formula, theory, remark, migration barrier of the Zn interstitial or interstitialcy (along [1-30]) [eV]
zinc grain-boundary diffusion along the CSL Σ5 (310)[001] symmetric tilt boundary in face-centred cubic copper, RPBE, the same calculation in r2SCAN missed its lab check; may depend on the cell's width, 0.69